First-principles data

CsSnTe2 (P4/nmm), (101) surface
functional: r²SCAN+rVV10
remark: perhaps lowered by a distortion
surface energy: 0.1 J/m²

Ca2NiSi3 (C2221), (100) surface, ISPIN = 1
functional: r²SCAN
surface energy: 1.0 J/m²

TaIrAu (Pnma), (001) surface
functional: r²SCAN
surface energy: 2.0 J/m²

Li4Cu2Zn7Al4Se16 (I-42m), (112) surface
functional: r²SCAN
remark: may be polar
surface energy: 0.6 J/m²

LaCu3S3 (Pnma), (021) surface
functional: r²SCAN+rVV10
surface energy: 0.8 J/m²

Ba2Bi (I4/mmm), (110) surface
functional: r²SCAN+rVV10
surface energy: 0.6 J/m²

AgBi5Nb4O18 (Pmc21), (100) surface
functional: r²SCAN
surface energy: 1.0 J/m²

Ba2B3C15 (P63/mmc), (0001) surface
functional: r²SCAN
surface energy: 0.4 J/m²

WO2F2 (P-1), (001) surface
functional: r²SCAN+rVV10
surface energy: 0.4 J/m²

PbLaS (Pmmn), (001) surface
functional: r²SCAN+rVV10
surface energy: 0.8 J/m²

γ-Nb4N3, (001) surface
functional: r²SCAN
surface energy: 1.8 J/m²

Ni8Ru (I4/mmm), (110) surface
functional: r²SCAN
surface energy: 2.5 J/m²

TiNi4As2 (P42/mnm), (201) surface
functional: r²SCAN
surface energy: 1.6 J/m²

K2Pt2V2OS7 (Pmn21), (010) surface
functional: r²SCAN+rVV10
surface energy: 0.9 J/m²

Zr7N9 (C2/m), (001) surface
functional: r²SCAN
surface energy: 1.6 J/m²

Zn2Be8Se7S3 (P1), (101) surface
functional: r²SCAN+rVV10
surface energy: 0.7 J/m²

pyrite-type PtSb2 (Pa-3), (111) surface
functional: r²SCAN+rVV10
surface energy: 1.3 J/m²

L10 PdAu (P4/mmm), (201) surface
functional: r²SCAN
surface energy: 1.4 J/m²

Mg2Ta2Mo3N8 (Cmcm), (001) surface
functional: r²SCAN
surface energy: 2.6 J/m²

Hf4Ru7As6 (Im-3m), (321) surface
functional: r²SCAN
surface energy: 1.8 J/m²

BeCdSi2As4 (I-4), (100) surface
functional: r²SCAN
surface energy: 0.7 J/m²

BaSi2O5 (P21/c), (010) surface
functional: r²SCAN
surface energy: 0.4 J/m²

AgNb3Se6 (Cmc21), (001) surface
functional: r²SCAN
surface energy: 0.3 J/m²

HfTiWGa4 (I-4m2), (110) surface
functional: r²SCAN
surface energy: 1.8 J/m²

Mn2Cr5SbO12 (P-1), (10-1) surface
functional: r²SCAN+U
surface energy: 1.4 J/m²

LiInHfZrS6 (C2), (001) surface
functional: r²SCAN+rVV10
remark: may be polar
surface energy: 0.5 J/m²

TiNb3Re2B4 (Amm2), (131) surface
functional: r²SCAN
surface energy: 3.4 J/m²

CdBeTe2 (Pna21), (210) surface
functional: r²SCAN+rVV10
surface energy: 0.4 J/m²

La3InN2 (P63/mmc), (21-30) surface
functional: r²SCAN
remark: perhaps lowered by a distortion
surface energy: 0.7 J/m²

Ce2Os3Si (R-3m), (0001) surface
functional: r²SCAN
surface energy: 1.6 J/m²

Fe13Co3 (P4/mmm), (201) surface
functional: r²SCAN
surface energy: 2.7 J/m²

Sc5MgCu4 (P4/m), (201) surface
functional: r²SCAN
surface energy: 1.4 J/m²